TaSn3S4Se4 (space group P2/m), Te substituting for S (next to 2 Sn and 1 Ta), 1 in 8 by HSE06+D3(BJ) → N(E) within ~0.4 eV of EF 0.160 states/eV per atom
hexagonal Sc2HfZn6 (space group P6/mmm), neutral antisite hafnium on the scandium sublattice, 27-atom cell by r²SCAN+SOC → N(E) within ~0.4 eV of EF 0.606 states/eV per atom
Co3Pd (space group I4/mmm), Cu substituting for Co (site 2 of 2), 16.7% Cu by DFT (LDA) → N(E) within ~0.4 eV of EF 1.184 states/eV per atom, spin polarisation near the Fermi level -66.98 %, net spin magnetisation per cell 9.06 Bohr magnetons, highest spin moment of any atom 1.737 Bohr magnetons
La4BiAs2Te (space group P2/m), neutral Bi vacancy, 32-atom cell by DFT (PBEsol) → N(E) within ~0.4 eV of EF 0.467 states/eV per atom
tetragonal Ta5VSn2 (space group P-4m2), hafnium substituting for vanadium, 1 in 4 by DFT (LDA) → N(E) within ~0.4 eV of EF 1.083 states/eV per atom
monoclinic ordered AlAs0.5Sb0.5 (space group C2/m), silicon substituting for antimony, 1 in 18 by HSE12s → N(E) within ~0.4 eV of EF 0.315 states/eV per atom
monoclinic In4Al2N5As (space group Cm), neutral vacancy on the aluminum sublattice (4-fold site), 36-atom cell by hybrid DFT (HSE06) → N(E) within ~0.4 eV of EF 0.111 states/eV per atom
cubic V2Pd (space group Fd-3m), cadmium substituting for palladium, 1 in 8 by LDA (VWN) → N(E) within ~0.4 eV of EF 0.967 states/eV per atom